SiO2(101) (α-cristobalite, 4.9 single silanols/nm²), loss peak (mostly the O-H stretch of weakly hydrogen-bonded OH bonded to Si) in the infrared difference spectrum (after less before, reacting groups only, field normal to the surface, 20 cm-1 line width) of the step O-SiMe3* + Al2Me6 → O-Al2Me5* + SiMe4 (earlier: SiMe3(NMe2) binds at O-H and loses NMe2 as HNMe2), 1.6 nm² cell by r2SCAN+rVV10 (remark: such values missed their lab check in r2SCAN+rVV10; the product may have lower forms) → harmonic frequency ω 3689 cm-1
amorphous indium gallium oxide with an atomic In:Ga ratio of 3:1, H atom (of a hydroxyl; nearest O at 1.017 and 1.50 Å; its O has In at 2.20 Å (which has 5 O), In at 2.24 Å (6 O), In at 2.27 Å (6 O)) at an O vacancy holding two H (charge +2; as one H on metal and a hydroxyl; the missing O was bonded to 4 In; nearest metals In at 2.2 Å, In at 2.2 Å, In at 2.2 Å, In at 2.7 Å and In at 3.8 Å) by LAK on r2SCAN geometries (remark: such values missed their lab check, which had only other elements; a learned potential made the glass) → ²H quadrupole coupling constant C_Q 0.147 MHz, electric-field-gradient (EFG) asymmetry η 0.14
wurtzite Al0.75Sc0.25N co-doped with 2.08% C and 2.08% O on the anion sublattice, stress-free, one quasi-random Al36Sc12CN46O cell, uniform polarization reversal through the layered hexagonal structure by LDA (remark: not checked against measurements) → polarization reversal barrier 77.7 meV per formula unit, ΔE between final and initial polarization states, E_final − E_initial, with dopants kept on their original sites 5.7 meV per formula unit, Ps along c (ΔP/2) 112.3 μC/cm²
CF2 adsorbed on GaN(0001), with H on three in four of the top Ga atoms, coverage 0.95 per nm², intact by r2SCAN+rVV10 (remark: the slab has an unscreened polarization field; at best metastable, as a reacted form is lower in r2SCAN+rVV10) → min. d(C–Ga), adsorbate C to surface Ga 2.17 Å, largest change in C-F bond length on adsorption -0.035 Å